First-principles data

Within HSE06, Sc2BiSbS4 (space group C2) (remark: doubtful: the cell and its end members may not have kept one structure) is found to have an E_mix (ref. ScBiS2 and ScSbS2, both C2/c) of -0.975 meV atom⁻¹.